Formula  Symmetry  Method  Density-of-states mass of the electrons [mₑ]  Density-of-states mass of the holes [mₑ]  Electrons' least distance to the next band, among the states near their edge [eV]  Electron mass in the lightest direction [mₑ]  Electron mass in the heaviest direction [mₑ]  Distance from the electrons' edge to the other spin's [eV]
Ba3 O13 Si2 Sn3  #189  r²SCAN  0.37  7.66  2.03  0.34  0.40  0.00